Computed values

MgYPd4 in F-43m by mBEEF => formation energy -0.8 eV atom⁻¹
Ba2CuZnGa2 in P-6m2 by rSCAN (remark: doubtful: it includes the strain energy of another functional's geometry) => formation energy -0.3 eV atom⁻¹